Computed values

* orthorhombic platinum silicide (space group Pnma), Ge<sub>Si</sub>, 12.5% Ge doping: DFT (PBEsol) N(E) within ~0.4 eV of E<sub>F</sub> 0.249 states/eV per atom